Calculated properties

## Y6ZnGa2 (Immm)
r2SCAN results
spectral width of the indefinite-permittivity range: 0.00 eV
absorptive part ε2 of the interband dielectric function averaged from 800 to 2500 nm: 35

## trigonal Ti3Ir2Zn (P-3m1)
r2SCAN results
spectral width of the indefinite-permittivity range: 0.00 eV
absorptive part ε2 of the interband dielectric function averaged from 800 to 2500 nm: 39

## orthorhombic ordered TiTa0.5Nb0.5 (Cmcm)
r2SCAN results
spectral width of the indefinite-permittivity range: 0.00 eV
absorptive part ε2 of the interband dielectric function averaged from 800 to 2500 nm: 35

## tetragonal AuSn3P2 (I4/mmm)
r2SCAN results
spectral width of the indefinite-permittivity range: 0.00 eV
absorptive part ε2 of the interband dielectric function averaged from 800 to 2500 nm: 48

## tetragonal Ca2Pt4AgSn3 (P-4m2)
r2SCAN results
spectral width of the indefinite-permittivity range: 0.00 eV
absorptive part ε2 of the interband dielectric function averaged from 800 to 2500 nm: 33

## orthorhombic Sc2Co5B4 (Fmmm)
r2SCAN results
spectral width of the indefinite-permittivity range: 0.00 eV
absorptive part ε2 of the interband dielectric function averaged from 800 to 2500 nm: 39

## trigonal BaMgPt2Si2 (P-3m1)
r2SCAN results
spectral width of the indefinite-permittivity range: 0.89 eV
absorptive part ε2 of the interband dielectric function averaged from 800 to 2500 nm: 17

## rhombohedral Sc13Ni6In (R-3m)
r2SCAN results
spectral width of the indefinite-permittivity range: 0.00 eV
absorptive part ε2 of the interband dielectric function averaged from 800 to 2500 nm: 35

## orthorhombic Mg3PdAg (Cmcm)
r2SCAN results
spectral width of the indefinite-permittivity range: 0.00 eV
absorptive part ε2 of the interband dielectric function averaged from 800 to 2500 nm: 16

## K2Pd3Tl (R-3m)
r2SCAN results
spectral width of the indefinite-permittivity range: 0.00 eV
absorptive part ε2 of the interband dielectric function averaged from 800 to 2500 nm: 13

## SrAg5In2 (Immm)
r2SCAN results
spectral width of the indefinite-permittivity range: 0.00 eV
absorptive part ε2 of the interband dielectric function averaged from 800 to 2500 nm: 36

## MgRh3Ga2 (P6/mmm)
r2SCAN results
spectral width of the indefinite-permittivity range: 0.00 eV
absorptive part ε2 of the interband dielectric function averaged from 800 to 2500 nm: 43

## Zn6Ga12Sn (R-3m)
r2SCAN results
spectral width of the indefinite-permittivity range: 0.00 eV
absorptive part ε2 of the interband dielectric function averaged from 800 to 2500 nm: 109

## orthorhombic IrPd5 (Cmmm)
r2SCAN results
spectral width of the indefinite-permittivity range: 0.00 eV
absorptive part ε2 of the interband dielectric function averaged from 800 to 2500 nm: 74

## MnCoAl5 (P4/mmm)
r2SCAN results
spectral width of the indefinite-permittivity range: 0.00 eV
absorptive part ε2 of the interband dielectric function averaged from 800 to 2500 nm: 24

## Zr3AuP (Cmcm)
r2SCAN results
spectral width of the indefinite-permittivity range: 0.00 eV
absorptive part ε2 of the interband dielectric function averaged from 800 to 2500 nm: 37